Simulation summary

Crystal  Space group  System  Functional  Remark  Result
Ta₂InSe₂S₂  Cm  neutral antisite selenium on the indium sublattice (Se_{In}), calculated in a cell of 35 atoms  DFT-PBEsol  -  near-Fermi-level density of states (DOS, window half-width ≈ 0.4 eV) 0.439 states/eV per atom
CaMnOS  Cmc21  -  DFT (LDA)  not the ground state  hole effective mass mh* harmonically averaged over directions 1.551 m_e; largest local magnetic moment (spin contribution) 4.662 μB
Mg₂VI₆  P-1  sulfur on the iodine site (S_{I}) (next to 3 Mg), substituted fraction x = 1/24  PET-OMat-S (machine-learned potential)  doubtful: it includes the strain energy of another functional's geometry  ΔE_sub 0.26 eV
SrIrIn₆  Pmma  neutral strontium vacancy defect (Vac_{Sr}), vs. pure elements, 32 atoms/cell  r2SCAN+SOC  doubtful: it includes the strain energy of another functional's geometry  defect formation enthalpy ΔHf 2.19 eV
Ca₆Mg₂N  Fm-3m  -  HSEsol  -  theoretical VBM–CBM gap 0.00 eV
α-vanadia(100) surface  -  5.3-Å-thick slab  r2SCAN+D3(BJ)-ATM  -  E_vac − E_VBM 8.60 eV
HgP₂  Pna2₁  -  DFT-HSE06  -  formation energy from the elements -0.04 eV/atom
MoSi₂ (moly disilicide)  -  (101)-oriented film, film thickness ~12 Å  DFT-r2SCAN  -  theoretical VBM–CBM gap 0.00 eV
SrPtCuAl₅  Imm2  neutral aluminum self-interstitial (Alᵢ), vs. pure elements, 32 atoms/cell  r2SCAN+SOC  doubtful: it includes the strain energy of another functional's geometry  defect formation enthalpy ΔHf 2.13 eV
ScTeS  Cmcm  iodine on the tellurium site (I_{Te}), substituted fraction x = 1/12  DFT-HSE06  -  ΔE_sub 0.07 eV
GdCu2In  Fm-3m  (110) surface, 7.0 Å film  DFT-HSE06  -  work function φ 3.52 eV
Rb₂CrF₅  P4/mmm  -  HSEsol  -  theoretical width of the largest electronic gap close to EF 5.051 eV; theoretical energy separation between the highest filled and lowest empty states 5.051 eV; largest local magnetic moment (spin contribution) 2.534 μB
Nb₅Cu₄Si₄  I4/m  palladium on the copper site (Pd_{Cu}), substituted fraction x = 1/12  DFT-HSE06  -  ΔE_sub -0.66 eV
YAuCuSi₂(100) surface  I-4m2  10.1-Å-thick slab  DFT-HSE06  -  theoretical VBM–CBM gap 0.00 eV
In₂Al  Fddd  -  PET-MAD-S 1.6 (machine-learned potential)  -  atomic volume 23.1 Å^3/atom
Ti₂MoC₂Si  P3m1  germanium on the silicon site (Ge_{Si}) (6-fold site), substituted fraction x = 1/8  r2SCAN+SOC  -  near-Fermi-level density of states (DOS, window half-width ≈ 0.4 eV) 0.392 states/eV per atom